Formula  Symmetry  Functional  Result
KC3O3  #70  r2SCAN shifted to the HSE06 gap  direct absorption at 589 nm 63 per μm; efficiency of an ideal solar cell 0.5 μm thick by direct absorption 19.6 %
KGdZnSe3  #63  r2SCAN+rVV10  Neel temperature 2.9 K